DFT results

ordered Cd₀.₅Zn₀.₅Se₀.₅Te₀.₅ (space group R3m, #160) by SevenNet-0+D3(BJ) (machine-learned potential) -> volume 28.4 Å³/atom
BiSbTe₂Se (space group R3m, #160) by PET-OMat-S+D3(BJ) (machine-learned potential) -> volume 31.1 Å³/atom